Simulation summary

Compound  Symmetry  Theory  Average net Bader charge per Sn atom [e]  Average net Bader charge per Mo atom [e]  Average net Bader charge per O atom [e]
tetragonal SnMoO₄  #109  r2SCAN  2.60  2.35  -1.24